DFT results

gaseous BEtCl2⁺ (doublet, cation of: dichloro(ethyl)borane) was studied in ωB97X-D3(BJ), where its central atom–ligand distance d(B–C) equals 1.855 Å, its central atom–ligand distance d(B–Cl) equals 1.676 Å, its C–B–Cl angle equals 112 degrees and its chlorine–boron–chlorine angle equals 136 degrees.
Within r²SCAN ΔSCF on r²SCAN+rVV10 geometries, a Cl atom (bonded to 2 Ir of the surface) of reacted SiCl4 (split into Cl3Si (on Ir and O) and Cl (on Ir)) on Ir(111)-(2×2)-O (θ = 1/4, fcc sites) (adsorbate coverage of 0.98 per nm²) (remark: its lab check passed, but had no case like this; other products may be lower) is found to have a BE(Cl 2p3/2) relative to the Fermi edge with single-line experimental calibration of 198.08 eV.